Relaxed structures from a DFT study of the gas-phase ligand exchange Si(CH3)3(OCH3) + Al(CH3)3 → Si(CH3)4 + Al(CH3O)(CH3)2

They can include metastable forms and fragments. Learned potentials proposed many of the starting structures.

The reactants' complex (1 Al, 7 C, 21 H, 1 O and 1 Si atoms, singlet), relaxed in ωB97X-D3(BJ):
31
pbc="F F F"
C -0.835 1.104 1.561
H -0.121 1.555 2.259
H -1.609 0.565 2.126
H -1.305 1.893 0.956
O -0.124 0.193 0.702
Si -0.967 -1.228 0.247
C -2.557 -0.7 -0.561
H -3.123 -1.588 -0.887
H -3.204 -0.127 0.121
H -2.353 -0.081 -1.447
C 0.108 -2.197 -0.905
H 0.355 -1.636 -1.817
H 1.047 -2.506 -0.425
H -0.445 -3.104 -1.199
C -1.283 -2.198 1.806
H -0.338 -2.407 2.333
H -1.965 -1.694 2.506
H -1.74 -3.166 1.542
Al 1.258 1.085 -0.449
C 1.674 2.713 0.596
H 2.061 2.502 1.61
H 2.484 3.251 0.07
H 0.843 3.433 0.699
C 2.753 -0.207 -0.511
H 3.704 0.353 -0.573
H 2.82 -0.821 0.405
H 2.736 -0.899 -1.369
C 0.192 1.408 -2.087
H -0.099 0.501 -2.644
H 0.77 2.031 -2.793
H -0.736 1.971 -1.873
